Calculated properties

formula & system & functional & result \\
\hline
wurtzite Al0.75Sc0.25N with O on 6.25% of the anion sites and compensating vacancies on 2.08% of the cation sites & stress-free, one quasi-random Al35Sc12N45O3 cell, uniform polarization reversal through the layered hexagonal structure & PBEsol & P$_{s}$ along c (ΔP/2) 111.5 μC/cm2 \\
B-doped wurtzite Al$_{0.75}$Sc$_{0.25}$N with B on 8.33% of cation sites & (0001) film, +2% biaxial strain, Al$_{32}$Sc$_{12}$B$_{4}$N$_{48}$ SQS cell, homogeneous polarization switching via the h-BN-like structure & r2SCAN+rVV10 & P$_{s}$ along c (ΔP/2) 110.0 μC/cm2; average anion displacement relative to the cations 1.000 Å; path-averaged effective charge of an anion -3.08 e \\
Sc-doped wurtzite GaN with Sc on 16.7% of cation sites & stress-free, single Ga$_{40}$Sc$_{8}$N$_{48}$ special quasirandom structure, collective polarization reversal through the hexagonal-BN-like intermediate & r2SCAN & P$_{s}$ along c (ΔP/2) 125.7 μC/cm2 \\
wurtzite AlN & (0001) film at -1% biaxial strain, uniform polarization reversal through the layered hexagonal structure & r2SCAN & P$_{s}$ along c (ΔP/2) 139.5 μC/cm2 \\